| compound | case | theory | remark | core-level C 1s binding-energy shift (relative to C bonded to 3 H and C in gaseous AlEt3, after adding the adsorbate-free surface's work function) [eV] |
|---|---|---|---|---|
| adsorbate-free W(110) | C atom (in C2H5Al; bonded to 3 H and C) of reacted AlEt3 (split into C2H5Al (on W) and 2 × C2H5 (on W)), θ = 0.88 nm⁻² | RPBE ΔSCF on r2SCAN+rVV10 geometries | not checked against measurements; other products may be lower; the hole is probably overscreened in this small cell; a charge-transfer final state, so the main line may lie higher | -0.47 |